formula; space group; system; functional; remark; result
Cd2Hg2ZnS5; Cm, No. 8; neutral point defect V_{Cd} (site 1 of 2), simulation box of 50 atoms; HSE06; doubtful: the run may have ended in a false, metastable or unconverged electronic or spin state; "calculated widest gap near the Fermi level 1.508 eV; calculated gap between filled and empty levels 0.000 eV"
Nb2CP MAX phase; -; (11-20) face, thickness t = 8.2 Å; r2SCAN; -; "mean distance to the nearest neighbour 2.240 Å; distance between the film's outermost nuclei 7.056 Å; shortest distance between two atoms 2.112 Å"
Hf2Se3; C2/c, No. 15; -; r2SCAN; -; "lattice constant a 6.514 Å; lattice constant b 11.28 Å; lattice constant c 6.465 Å; density 8.815 g/cm³; mean distance to the nearest neighbour 2.644 Å; β of the conventional cell 109.6 °"
Ca4HfNb3N8; R-3m; -; HSE06; -; "density of states within about 0.4 eV of the Fermi level 0.232 states/eV per atom; shear modulus (Hill average) 152.1 GPa; Young's modulus (Hill average) 365.1 GPa; elastic constant C11 423.9 GPa; elastic constant C12 97.10 GPa; elastic constant C13 95.55 GPa"
monoclinic AlNbO4; -; point defect Ir_{Nb}, with 25% iridium; HSE06; doubtful: differences from other cells or methods may come from unequal k-meshes, smearings or other settings; largest spin moment on one atom 0.840 μB
Cs2YbCl4; I4/mmm; -; r2SCAN+SOC; doubtful: it includes the strain energy of another functional's geometry; formation energy -2.45 eV/atom
Zr2MoSi2; P4/mbm, No. 127; -; PBEsol; -; elastic Debye temperature 536.5 K
hexagonal GaTe; -; point defect Bi_{Ga}, site fraction 1/16; SG4; -; density of states within about 0.4 eV of the Fermi level 0.060 states/eV per atom
antiferrodistortive SrTiO3; -; point defect C_{O} (4-fold site), site fraction 1/24; r2SCAN+D3(BJ); -; substitution energy 8.72 eV
Ti6PtSn2; P-62m, No. 189; point defect Pb_{Sn}, site fraction 1/6; LDA; doubtful: it includes the strain energy of another functional's geometry; substitution energy 0.80 eV
CoTi2S4; C2/m, No. 12; (001) face, thickness t = 5.1 Å; r2SCAN+rVV10; -; surface energy 1.80 J/m2
CaSn2Br6; C2/m; sheet, 2 layers; rVV10; doubtful; hole mass (harmonic mean over directions) 1.823 m_e
NbW3Mo6; P21/m, No. 11; (010) face, thickness t = 6.7 Å; HSE06; -; work function 4.78 eV
BaNiCu2; R-3m, No. 166; (11-20) face, thickness t = 4.2 Å; PBEsol; -; density of states within about 0.2 eV of the Fermi level 0.694 states/eV per atom
SrNiGeN; P4/nmm, No. 129; (100) face, thickness t = 3.8 Å; r2SCAN; doubtful; density of states within about 0.2 eV of the Fermi level 0.342 states/eV per atom
BaSrTe2; R3m, No. 160; -; r2SCANh; -; "calculated widest gap near the Fermi level 2.630 eV; calculated gap between filled and empty levels 2.630 eV"
MnSnSb2O8; Cmmm; (010) surface, 6.8 Å film; LDA; "not the ground state; doubtful"; work function 6.20 eV
ZrAuAl2; P4/mmm, No. 123; neutral point defect Al_{Au}, simulation box of 32 atoms; PBEsol; -; density of states within about 0.4 eV of the Fermi level 0.369 states/eV per atom
V2MoIr; Fm-3m, No. 225; point defect Pt_{Ir}, site fraction 1/8; r2SCAN; -; substitution energy 0.42 eV
MgVO3; Cmcm, No. 63; -; r2SCAN; -; largest spin moment on one atom 1.021 μB
WPt8; I4/mmm, No. 139; -; EAM (force field); -; "elastic constant C44 64.60 GPa; Poisson's ratio (Hill average) 0.405; longitudinal speed of sound in a polycrystal 3.863 km/s; transverse speed of sound in a polycrystal 1.541 km/s; elastic Debye temperature 209.2 K"
NiPdTl12; I4/mmm, No. 139; -; PBEsol; -; formation energy 0.05 eV/atom
Ge2C; I41/amd; (110) surface, 3.7 Å film; HISS; doubtful: it includes the strain energy of another functional's geometry; surface energy 1.85 J/m2
Mg2LaY2; Cmcm; (001) surface, 8.2 Å film; r2SCAN+SOC; doubtful: it includes the strain energy of another functional's geometry; surface energy 0.94 J/m2
LuSn2; Cmcm, No. 63; (001) face, thickness t = 4.3 Å; HSE06; -; work function 3.65 eV
NpAl3; Pm-3m, No. 221; neutral point defect V_{Np}, in the aluminum-rich limit, using a cell of 32 atoms; rVV10; -; formation energy 1.66 eV
SrMgPd2Ga; I-4m2, No. 119; (100) face, thickness t = 6.3 Å; r2SCAN; -; "mean distance to the nearest neighbour 2.674 Å; distance between the film's outermost nuclei 4.431 Å; shortest distance between two atoms 2.513 Å"
WPdNi2Ge2; P4mm; neutral Pd-on-Ni antisite, 24-atom cell, from the pure elements; r2SCAN; -; formation energy 0.35 eV
W2S3Te; C2/m, No. 12; -; HSE06+D3(BJ); -; mean electron effective mass 0.53 m_e
Sc2S; P4/nmm, No. 129; -; r2SCAN; -; "lattice constant a 3.662 Å; lattice constant c 9.176 Å; density 3.292 g/cm³; mean distance to the nearest neighbour 2.546 Å; shortest distance between two atoms 2.535 Å"
CsCuBr3; I4/mmm; -; PET-OMat-S (machine-learned potential); -; formation energy -1.07 eV/atom
GaAsO4; C2221, No. 20; (110) face, thickness t = 5.0 Å; LAK; doubtful: it includes the strain energy of another functional's geometry; surface energy 0.62 J/m2